compound; symmetry; system; theory; remark; result; measured
ZnMg3S2Te2; Pmm2, no. 25; -; GGA-PBEsol; -; calculated band gap 1.30 eV; -
RuInSn; P4/mbm; 1 + 1 superlattice; r2SCAN meta-GGA; -; density of states within about 0.4 eV of the Fermi level 0.518 states/eV per atom; -
CuCrTe2; R-3m; -; r2SCAN meta-GGA; -; magnetic moment 0.75 μB per atom; -
LaCePt8; P4/mmm; 1 + 1 superlattice; HSE03; -; volume 18.6 Å³ per atom; -
Ga2AuRe; Pmma, no. 51; -; r2SCAN meta-GGA; doubtful: it relaxed to a cell whose proportions differ from the given one's by over 8%; formation energy 0.07 eV per atom; -
CaNaSb; F-43m, no. 216; -; r2SCAN+D3(BJ); -; electron effective mass 0.54 electron masses; -
Cu3YAs2; P-3m1, no. 164; -; r2SCAN meta-GGA; -; volume 16.2 Å³ per atom; -
C54-TiSi2; -; -; PBEsol+DMFT; -; "largest lasting moment of a d shell in the paramagnet 0.062 μB; largest instantaneous moment of a d shell 1.638 μB; mass enhancement of the quasiparticles 1.097"; -
Ta4MnP; P4/mcc; -; GGA-PBEsol; -; volume 15.5 Å³ per atom; -
galena (PbS); Fm-3m, no. 225; -; GGA-PBEsol; -; "shear modulus (Hill average) 33.07 GPa; Young's modulus (Hill average) 83.84 GPa; elastic constant C11 148.6 GPa; elastic constant C12 15.82 GPa; elastic constant C44 19.90 GPa; Poisson's ratio (Hill average) 0.268"; shear modulus = 34.3 GPa (isotropic-solid value), Young's modulus = 84 GPa (cubic, 293 K, polycrystal average from single-crystal data), C11 = 127 GPa (galena, single crystal, 298 K), C12 = 29.8 GPa (galena, single crystal, 298 K), C44 = 25 GPa (galena, single crystal, 298 K), Poisson's ratio = 0.27 (polycrystal, PECS sintered)
SnHfZn2O6; R3, no. 146; 1 + 1 superlattice; HSE06 hybrid DFT; -; calculated band gap 4.55 eV; -
TaNbRu2Co2Al2; P-4m2; 1 + 1 superlattice; GGA-PBEsol; -; magnetic moment 0.24 μB per atom; -
InAuGeS4; I-4, no. 82; -; SevenNet-l3i5 (machine-learned potential); -; volume 23.8 Å³ per atom; -
Ir6NbTa; P-6m2, no. 187; 1 + 1 superlattice; LAK; -; density of states within about 0.4 eV of the Fermi level 0.346 states/eV per atom; -
BiIn8Sb; P-3m1, no. 164; 2 + 2 superlattice; r2SCAN meta-GGA; -; calculated band gap 0.00 eV; -
Ti2PbBaO6; P4mm, no. 99; 1 + 1 superlattice; HSE06 hybrid DFT; -; median energy of the optical transitions 7.958 eV; -